First-principles data

Q: What does r2SCAN+rVV10 give for a bilayer of GaSe-type Ga2SSe (S-Ga-Ga-Se from the bottom) on PtSe2 in AbC CbbC stacking (bottom-up stacking notation, uppercase anions, strained into a commensurate 1×1 cell) (remark: not checked against measurements)?
A: The energy relative to AbC AccA stacking is 75.28 meV per unit cell, the vertical distance between the nearest atomic planes of adjacent layers is 3.856 Å and the electrostatic potential of the top vacuum region relative to the bottom one is 276.5 mV.

Q: What does r2SCAN+rVV10 give for a bilayer of GaSe-type GaInS2 (S-In-Ga-S from the bottom) on PtSe2 with its upper layer shifted 5/12 of the cell's long diagonal from AbC CbbC stacking (sites lettered bottom to top, anions in capitals, strained to a common lattice, AbC AccA at 1/3) (remark: not checked against measurements)?
A: The energy relative to AbC AccA stacking is 9.72 meV per unit cell, the vertical distance between the nearest atomic planes of adjacent layers is 3.145 Å and the electrostatic potential of the top vacuum region relative to the bottom one is 479.3 mV.